r²SCAN predicts that a (123̄2) slab of Zr₃O [R3̄m] has an E_surf of 1.86 J m⁻².

r2SCAN+rVV10 gives PtSiSb₂ [P4/mmm] a heat of formation of -0.16 eV atom⁻¹.

r2SCAN+rVV10 predicts that Nb2MoTe4 [P4/m] has a net magnetic moment μ of 0.00 μ_B/atom.

r2SCAN+rVV10 predicts that Ga3SbAs2 [C2] has a calculated minimum vertical gap between the valence and conduction bands of 0.75 eV.

r2SCAN+U gives SrFe₂SiO₅ [P2₁2₁2₁] a highest magnetic moment on any atom of 3.31 Bohr magnetons, a magnetic polarization J of 0.00 T and an E(lowest non-FM order) − E(FM) of -34 meV per magnetic atom.

r²SCAN gives a (100) slab of Ba₂Fe₃RuGe₄ [C2] an E_surf of 0.90 J m⁻².

r2SCAN+U+rVV10 predicts that Bi2Co2O5 [Pca21] has an atomic volume of 15.1 Å³ per atom.

r²SCAN predicts that LiMoCo₂B₈ [Amm2] has a bulk modulus B of 247 GPa.

r²SCAN predicts that Ti15MnC8 [R3m] (remark: the magnetic order is undecided) has a highest magnetic moment on any atom of 2.87 Bohr magnetons, a magnetic polarization J of 0.00 T, an absolute value of the spin polarization at EF of 0.00 % and an E(lowest non-FM order) − E(FM) of -1.9 meV per magnetic atom.

r²SCAN gives Ge₂MoO₇ [C2] a net magnetic moment μ of 0.00 μ_B/atom.

r²SCAN predicts that Tm₄Se₃S₃ [I2₁3] has an atomic volume of 25.9 Å³ per atom.

r²SCAN gives MgB₂O₄ [Pccn] a heat of formation of -2.74 eV atom⁻¹.

r2SCAN+rVV10 gives GeAs₂S₅ [P2/c] a heat of formation of -0.22 eV atom⁻¹.

r²SCAN predicts that Sc2Re [Fd-3m] has a heat of formation of 0.01 eV atom⁻¹.

r²SCAN gives BaMgMnN₂ [P4/nmm] a heat of formation of -0.66 eV atom⁻¹.

r²SCAN gives SrMnO₂ [Pmmn] an elastic shear modulus of 49 GPa and a Young's modulus of elasticity of 128 GPa.

r2SCAN+rVV10 gives SnMoO₅ [Pbcn] a net magnetic moment μ of 0.00 μ_B/atom.

r²SCAN predicts that NaLi5Ba3Fe3Al3As8P [Pmmn] has a highest magnetic moment on any atom of 2.84 Bohr magnetons, a magnetic polarization J of 0.00 T, an absolute value of the spin polarization at EF of 0.00 % and an E(lowest non-FM order) − E(FM) of -347.9 meV per magnetic atom.

r2SCAN+rVV10 gives TiAlAs₂ [Pnma] a heat of formation of -0.52 eV atom⁻¹.

r²SCAN gives the (100) surface of Li2CuNbS4 [I-4] an E_surf of 0.41 J m⁻².

HSE06 predicts that Cd₄As₂IF [I4̄2m] has a calculated minimum vertical gap between the valence and conduction bands of 1.14 eV and a calculated energy gap including spin-orbit interaction of 0.86 eV.

r²SCAN predicts that Nb₄MnFeGe [P2/m] has a highest magnetic moment on any atom of 2.83 Bohr magnetons, a magnetic polarization J of 0.00 T, an absolute value of the spin polarization at EF of 0.00 % and an E(lowest non-FM order) − E(FM) of -13 meV per magnetic atom.

r²SCAN predicts that Ba₂SnMo₂N₄ [P4/mnc] has a net magnetic moment μ of 0.00 μ_B/atom.

r2SCAN+rVV10 predicts that MgZrTe3 [P2/m] has a net magnetic moment μ of 0.00 μ_B/atom.